compound, space group, system, lab value, theory, remark, result
monoclinic Sr-Ca-Pt-Pd compound Sr2CaPt8Pd, C2/m, "neutral platinum vacancy (V_Pt) (6-fold site), supercell size: 36 atoms, reference: pure elements", -, vdW-DF2, doubtful: it includes the strain energy of another functional's geometry, formation energy -0.47 eV
trigonal Ru-Ir compound Ru7Ir5, P3m1, "substitutional cobalt on the ruthenium site (Co_Ru) (site 4 of 7), doped with 4.76% cobalt", -, optB88-vdW, -, DOS within ~0.4 eV of EF 0.926 states/eV per atom
PdAu2Zn2, R-3m, -, -, PET-OMat-S (machine-learned potential), -, volume per atom 16.0 Å^3/atom
cubic ReSeTe, F-43m, "(001) surface, 10.2-Å-thick slab", -, r2SCAN, -, E_surf 0.56 J m⁻²
Cd3Hg4Te7, Cm, -, -, r2SCANh, -, calculated largest energy gap near the Fermi level 0.599 eV; calculated electronic gap between occupied and empty levels 0.599 eV
orthorhombic tungsten rhenium selenide WReSe4, Pmmn, "nanosheet, 3-layer stack", -, rVV10, -, calculated bandgap 0.00 eV
trigonal Mg3Zn5S7Se, P3m1, "neutral magnesium vacancy (V_Mg) (site 1 of 3), periodic cell with 48 atoms", -, r2SCAN, -, average outward displacement of the defect's nearest neighbors -0.038 Å; largest atomic shift in the host crystal 0.100 Å
orthorhombic Ta-Mo-Co compound Ta6Mo5Co, Immm, "(001) surface, 13.5-Å-thick slab", -, r2SCAN+rVV10, -, DOS within ~0.2 eV of EF 0.771 states/eV per atom
trigonal In4Al2P3As3, P3m1, "substitutional iron on the aluminum site (Fe_Al) (site 1 of 2), 1 in every 8 substituted", -, PBEsol, -, substitution energy 2.38 eV
orthorhombic Au-In-Sn compound Au6InSn3, Cmc2_1, -, -, PBEsol, -, DOS within ~0.4 eV of EF 0.358 states/eV per atom; GH 17.37 GPa; polycrystalline Young's modulus (Hill) 49.12 GPa; Poisson's ratio νH in the Hill approximation 0.414; isotropic aggregate VP 2.977 km/s; transverse acoustic velocity vT in polycrystalline form 1.142 km/s
hexagonal iron boride FeB, P-6m2, -, "FeB (Pnma): band gap = 0 eV (a metal, no gap)", SCAN+rVV10, -, calculated bandgap 0.00 eV
Co8Au, I4/mmm, -, -, r2SCAN, without LO-TO splitting, highest phonon wavenumber at q = 0 (without LO–TO splitting) 283 cm^-1